Computed values

compound & space group & case & theory & result \\
\hline
In$_7$NiSe$_8$ & Cm & pair in the far arrangement & PBEsol+DMFT & largest long-lived d-shell local moment in the paramagnetic state 0.654 μ_B; max. instantaneous d moment 1.058 μ_B \\
Co$_5$RuTa$_2$ & Cmmm & - & SevenNet-l3i5 (machine-learned potential) & K$_0$ 234 GPa \\